Calculated properties

| Crystal | Case | Theory | Remark | Isotropic ¹³C hyperfine coupling constant [MHz] | Anisotropic ¹³C HFC A$_{aniso}$ (A∥ = A$_{iso}$ + 2A_aniso) [MHz] | Spin-up minus spin-down electron count in the atom's Voronoi cell [electrons] |
|---|---|---|---|---|---|---|
| 3C-CSi | H–B defect pair (H$_{i}$–B$_{C}$), 3C polytype, charge +1, spin 1/2, about C2v symmetry, nucleus: C with 4 Si at 1.87 to 1.89 Å, 3.12 Å from the atom with the most spin, mean of 4 alike | PBEsol on HSE06 geometries | probably depends on the cell's size | 1.29 | 2.42 | 0.021 |
| diamond (C) | Ga substitutional (Ga$_{C}$), charge 0, spin 1/2, about C3v symmetry, nucleus: C with 3 C at 1.49 to 1.50 Å and 1 Ga at 1.86 Å, with the most spin | DD-PBE0 on HSE06 geometries | - | 39.5 | 39.7 | 0.319 |